hydroxyl-covered hexagonal La2O3(0001) (OH coverage 10.0 nm⁻²), reaction [C4H9S]* + MoO2Cl2 → Cl* + [C4H9S]MoO2Cl at a full inhibitor layer of butanethiol (bound by BuSH + OH* → C4H9S* + H2O; 5.8 per nm²), cell footprint 1.20 nm² / r2SCAN+rVV10 (remark: not checked against measurements; in the adsorbed product the ligand only bridges to the surface; other bonds change too; the slab has a lower form; the surface has many forms, and lower ones may exist) / energy of the adsorbed products relative to the separated reactants: 0.45 eV
amorphous WO3 with 4.1 OH per nm² (a model of tungsten's native oxide), carrying the product of O-H* + Ru(dmbd)(CO)3 → O-Ru(CO)3(dmbd·H)*, reaction Ru(CO)3(dmbd·H)* + H2 → RuH(CO)3(dmbd·H)* + H* (with that H on an atom that held the fragment), 1.46 nm² cell / optB88-vdW//r2SCAN+rVV10 (remark: not checked against measurements; a product has no bond to the surface, and might desorb; one patch of a glass that a learned potential made; other bonds change too) / energy of the adsorbed products relative to the separated reactants: -0.02 eV
amorphous MoO3 with 4.1 OH per nm² (a model of molybdenum's native oxide), reaction [C2H5O]* + MoO2Cl2 → Cl* + [C2H5O]MoO2Cl at a full inhibitor layer of ethanol (bound by EtOH + OH* → C2H5O* + H2O; 3.4 per nm²), less one molecule per cell,, 1.46 nm² cell / rev-vdW-DF2//r2SCAN+rVV10 (remark: not checked against measurements; one patch of a glass that a learned potential made) / energy of the separated products relative to the separated reactants: 0.20 eV
amorphous HfO2 with 6.7 OH/nm², reaction O-H* + HfCp(OMe)3 → O-Hf(C5H5)(OMe)2* + MeOH (HfCp(OMe)3 = (cyclopentadienyl)trimethoxohafnium) at a full inhibitor layer of aniline (bound by aniline + OH* → C6H6N* + H2O; 4.2 per nm²), cell footprint 1.19 nm² / rev-vdW-DF2//r2SCAN+rVV10 (remark: not checked against measurements; a surface atom is drawn up, over an unknown barrier; one patch of a glass that a learned potential made) / energy of the adsorbed products relative to the separated reactants: 0.88 eV / energy of the separated products relative to the separated reactants: 1.38 eV